First-principles data

* Si, Os interstitial (Os(i)), charge -1, spin 1/2, about D2d symmetry, nucleus: Os with 10 Si at 2.46 to 2.71 Å, part of the defect and with the most spin: DD-PBE0 on HSE06 geometries (remark: transition-metal guests' couplings missed their lab check; much of the isotropic part may be the PAW potential's error; the PAW potential made test molecules' isotropic parts too large; the orbital term is left out, and may be large; the isotropic part lacks core polarization) ¹⁸⁹Os isotropic hyperfine coupling constant -95.8 MHz
* InGaZnO4 (P2/m), Os atom occupying a Ga lattice site (Os(Ga)), Ga and Zn ordered in rows, charge +2, spin 1/2, about Cs symmetry, nucleus: Os with 5 O at 1.82 to 2.06 Å, part of the defect and with the most spin: HSE (remark: transition-metal guests' couplings missed their lab check; much of the isotropic part may be the PAW potential's error; the PAW potential made test molecules' isotropic parts too large; the orbital term is left out, and may be large; the isotropic part lacks core polarization; in a test radical the isotropic part was over 25% off the all-electron value) ¹⁸⁹Os isotropic hyperfine coupling constant -333 MHz